BiInO3 (space group Pna21)
functional: strained cells' stresses (r²SCAN)
longitudinal modulus CL as entered in AMSET: 170 GPa

chalcopyrite copper gallium telluride
functional: strained cells' stresses (r²SCAN+rVV10)
longitudinal modulus CL as entered in AMSET: 94 GPa

ordered In₀.₈₇₅Al₀.₁₂₅As (space group F4̄3m, no. 216), temperature: 900, carriers: electrons, doping: 19
functional: strained cells' stresses (r²SCAN+rVV10)
longitudinal modulus CL as entered in AMSET: 102 GPa

chalcopyrite-type zinc tin phosphide
functional: strained cells' stresses (r²SCAN)
longitudinal modulus CL as entered in AMSET: 132 GPa